Computed values

At the DFT-PBE level, Ga₅AlAs₆ [#146] ((0001) in-plane biaxial strain of +3.6%) shows a volume of 25 Å³ per atom.
At the DFT-PBEsol level, La₂FeAlO₆ [#123] (under 20 GPa pressure) shows a volume of 10 Å³ per atom.